1. LiAlO2 (P41212), (001) surface, 4.7 Å film: PBE+D3(BJ) ionization potential (IP) 6.1 eV
2. ordered In₀.₆Al₀.₄N (R3m, #160), lead at the indium position (site 2 of 3), 1/12 substitution: AM05 (remark: doubtful: the moment doesn't fit the electron count, so bands are partly filled on this k-mesh) net magnetic moment of the simulation cell (spin only) 0.707 μ_B, highest spin magnetic moment among all atomic sites 0.142 μ_B
3. Hf2ZrS6 (C2/m): SevenNet-l3i5+D3(BJ) (machine-learned potential) (remark: without LO-TO splitting) highest-frequency Γ mode without LO–TO splitting 339 cm⁻¹
4. isoferroplatinum (FePt₃), (111) facet, 6.7 Å thick film: PBEsol (remark: not the ground state) electronic DOS in a window of about ±0.2 eV centered on the Fermi energy 1.037 states/eV per atom, spin polarization ratio near the Fermi energy -31.36 %, highest spin magnetic moment among all atomic sites 3.211 μ_B